Simulation summary

When β-NaFeO2-type LiInS2 (010) is calculated with HSE06, as a correction to r2SCAN+rVV10, the ionisation energy by HSE06 is 7.09 eV and the electron affinity by HSE06 is 3.74 eV.